Computed values

1. Sr$_{2}$MnSnCl$_{8}$ (P2/m), 119Sn nuclear gamma resonance (NGR) spectrum: r2SCAN+rVV10 Sn Mössbauer isomer shift with respect to CaSnO$_{3}$ or SnO$_{2}$ 4.37 mm/s, Sn quadrupole splitting -0.38 mm/s, EFG V$_{zz}$ (Sn) 4.56 ×10²¹ V/m², electric field gradient asymmetry η at the tin nucleus 0.12
2. CsGaSbH (P3m1): r2SCAN+rVV10 shifted to the HSE06 gap calculated blueshift of the absorption onset from the bandgap 0.01 eV, E$_{onset}$ (direct absorption, α = 10/μm) 1.74 eV, direct absorption coefficient at 589 nm 11 per μm, ideal PCE at 0.5 μm absorber thickness (direct transitions only) 33.0 %